Calculated properties

compound  system  method  remark  result
amorphous SiO2 with 4.1 OH per nm²  reaction O-H* + SiH2(NEt2)2 → O-SiH2(NEt2)* + HNEt2 (SiH2(NEt2)2 = bis(diethylamino)silane) at a full inhibitor layer of (dimethylamino)trimethylsilane (bound by SiMe3(NMe2) + H* → SiC3H9* + C2H7N; 2.8 per nm²), less one molecule per cell,, 1.45 nm² cell  ωB97M-V//r2SCAN+rVV10  not checked against measurements; one patch of a glass that a learned potential made; the slab has a lower form  apparent activation energy relative to the separated reactants -0.25 eV; barrier height measured from the adsorbed state 0.57 eV; ΔETS, inhibited minus uninhibited surface, each at its best site 0.67 eV; reaction energy from the separated reactants to the adsorbed products -1.20 eV; reaction energy to the fully separated products, referenced to the separated reactants -0.71 eV
pristine Pt(111)  reaction [C4H9S]* + MoO2Cl2 → Cl* + [C4H9S]MoO2Cl at a full inhibitor layer of butanethiol (bound by BuSH → C4H9S* + ½ H2; 5.4 per nm²), 1.67 nm² supercell  optB88-vdW//r2SCAN+rVV10  not checked against measurements; from a constrained structure, not a true saddle; the top may be a constrained point on the way into the layer  apparent activation energy relative to the separated reactants 1.32 eV
pristine Cu(111)  reaction [C2H5S]* + HfCl4 → Cl* + [C2H5S]HfCl3 at a full inhibitor layer of ethanethiol (bound by EtSH → C2H5S* + ½ H2; 6.1 per nm²), 1.48 nm² supercell  rev-vdW-DF2//r2SCAN+rVV10  not checked against measurements; a lower path may exist; the top may be a constrained point on the way into the layer  apparent activation energy relative to the separated reactants 1.05 eV
pristine W(110)  reaction Hf(OiPr)4 → C12H27HfO4* + H* (by C-H scission; Hf(OiPr)4 = tetraisopropoxohafnium) at a full inhibitor layer of aniline (bound by aniline → C6H6N* + ½ H2; 2.0 per nm²), 1.48 nm² supercell  r2SCAN+rVV10  not checked against measurements  apparent activation energy relative to the separated reactants -0.63 eV; barrier height measured from the adsorbed state 1.45 eV; ΔETS, inhibited minus uninhibited surface, each at its best site 2.72 eV